Computed values

Formula & Space group & Method & Result \\
\hline
orthorhombic CoNb$_{3}$N & Cmcm & r2SCAN with spin–orbit coupling & magnetic anisotropy constant K 0.54 MJ/m³; magnetic anisotropy energy (MAE) 0.23 meV per magnetic atom \\
C12H14AgN3O3S & Pc & r2SCAN+rVV10 & m$_{h}$* (DOS) 7.2 m_0; 300 K effective density of valence-band states N$_{V}$ 4.9e+20 per cm³; E(VB) − E(VB−1) 0.03 eV \\
KV2O4(IO3)3 & Ima2 & DFT (r2SCAN) & electron band mass 3.80 m_0 \\
tetragonal ULaO$_{2}$Cl$_{2}$ & P4mm & r2SCAN+U & net spin moment 0.00 μB/atom \\
orthorhombic Au$_{2}$CsAs & Cmcm & r2SCAN+rVV10 & ΔE$_{f}$ -0.38 eV atom⁻¹ \\
orthorhombic K$_{3}$IrC$_{6}$N$_{6}$ & Pbcn & DFT (r2SCAN) & electron effective mass along the b axis 1.9 m_0; electron effective mass along c 3.5 m_0; electron effective mass along a 4.0 m_0 \\
Cu2At3 & Imm2 & r2SCAN+rVV10 & reflectance dip wavelength 740 nm; R$_{min}$ at the reflectivity dip 3 % \\
monoclinic PaTlCs$_{2}$Br$_{8}$ & P2/m & r2SCAN+rVV10 & mean Bader atomic volume of cesium 40.1 Å³; mean Bader atomic volume of thallium 34.4 Å³; mean Bader atomic volume of protactinium 19.0 Å³; mean Bader atomic volume of bromine 42.7 Å³ \\